Calculations on C substituting for P (site 1 of 3) in In8P3As2Sb3 (space group Cm) (1 in 9) with DFT (LDA) (remark: doubtful: it includes the strain energy of another functional's geometry) yield a substitutional energy of 3.23 eV.

With DFT-PBEsol, we obtain for Zr substituting for Ta (next to 12 Co and 4 Ta) in TiTa3Co8 (space group P-4m2) (1 in 6) a substitutional energy of -0.15 eV.

With DFT-PBEsol, we obtain for Y substituting for Sr in Sr2TiAlO6 (space group Fm-3m) (1 in 8) a substitutional energy of -2.75 eV.

With SCAN+rVV10, we obtain for a S_Te center in cubic stannous telluride (substituted fraction x = 1/16) (remark: doubtful: it includes the strain energy of another functional's geometry) a substitutional energy of -0.28 eV.

With DFT-r2SCAN, we obtain for a Ga_Cu center in Cu (copper) (substituted fraction x = 1/27) a substitutional energy of -0.47 eV.

With DFT-r2SCAN, we obtain for a N_Se center in Sc2CuSe (space group No. 11) (substituted fraction x = 1/8) a substitutional energy of 0.39 eV.

With r2SCAN+SOC, we obtain for a Pd_Ir center (next to 4 Ir, 6 Ta and 2 W) in Ta3WIr4 (space group No. 47) (substituted fraction x = 1/16) (remark: doubtful: it includes the strain energy of another functional's geometry) a substitutional energy of 0.65 eV.

With N12, we obtain for a F_O center (site 2 of 2) in ZnCr2SnO6 (space group No. 146) (substituted fraction x = 1/24) (remark: doubtful: it includes the strain energy of another functional's geometry) a substitutional energy of 0.61 eV.

With DFT-PBEsol, we obtain for a K_Sr center in Sr2Pd4In3Ga (space group No. 115) (substituted fraction x = 1/8) a substitutional energy of 1.52 eV.

Calculations on an As_Si center in Co2AlSi2 (space group No. 164) (substituted fraction x = 1/18) with PET-MAD-S 1.6 (machine-learned potential) yield a substitutional energy of 1.03 eV.

With DFT-r2SCAN, we obtain for B substituting for Zn in Cu2ZnSiSe4 (space group Pmn21) (1 in 4) a substitutional energy of 3.52 eV.

Calculations on Ir substituting for Co (next to 5 Co, 2 Nb and 6 Ti) in Ti5NbCo6 (space group C2/m) (1 in 12) with DFT-PBEsol (remark: doubtful: it relaxed to a cell whose proportions differ from the given one's by over 8%) yield a substitutional energy of -0.83 eV.

Calculations on a Cd_Bi center (site 2 of 2) in CaBi2ZrO6 (space group No. 146) (substituted fraction x = 1/8) with DFT-HSE06 yield a substitutional energy of 1.93 eV.

Calculations on a Zn_Al center in Ti3Cu4Al (space group No. 25) (substituted fraction x = 1/4) with PET-OMat-S (machine-learned potential) yield a substitutional energy of 0.67 eV.

With mBEEF, we obtain for a Hf_Ba center in BaLaSi2 (space group No. 11) (substituted fraction x = 1/8) (remark: doubtful: it includes the strain energy of another functional's geometry) a substitutional energy of 1.60 eV.

With PET-MAD-S 1.6 (machine-learned potential), we obtain for an I_Te center (site 2 of 2) in Sc4GeTe3 (space group No. 65) (substituted fraction x = 1/12) a substitutional energy of 1.19 eV.

Calculations on an Y_Hf center in c-trihafnium tetranitride (substituted fraction x = 1/12) with DFT-PBEsol yield a substitutional energy of 1.57 eV.

Calculations on a K_La center (next to 3 As and 3 Se) in La8As4PSe3 (space group No. 166) (substituted fraction x = 1/16) with r2SCAN+D3(BJ)-ATM+SOC (remark: doubtful: it includes the strain energy of another functional's geometry) yield a substitutional energy of 1.81 eV.

Calculations on Au substituting for Zn (site 2 of 2) in MgZn3Te4 (space group Amm2) (1 in 12) with r2SCAN+D3(BJ) yield a substitutional energy of 1.68 eV.

With DFT-r2SCAN, we obtain for a Ni_Cu center in Y2AuCuSi2 (space group No. 187) (substituted fraction x = 1/4) a substitutional energy of -0.34 eV.

With BLYP, we obtain for Cl substituting for I (site 1 of 2) in CsCrI3 (space group Pbcn) (1 in 24) (remark: doubtful: it includes the strain energy of another functional's geometry) a substitutional energy of -0.96 eV.

With SG4, we obtain for an In_Sn center (next to 1 Bi and 5 Sb) in Sn5BiSb4 (space group No. 69) (substituted fraction x = 1/15) (remark: doubtful: it includes the strain energy of another functional's geometry) a substitutional energy of 0.11 eV.

Calculations on a Mg_In center (site 4 of 4) in In2SiO5 (space group No. 2) (substituted fraction x = 1/8) with SevenNet-0 (machine-learned potential) yield a substitutional energy of -1.12 eV.

Calculations on an Au_Be center in zinc blende beryllium selenide (substituted fraction x = 1/27) with DFT-r2SCAN yield a substitutional energy of 3.33 eV.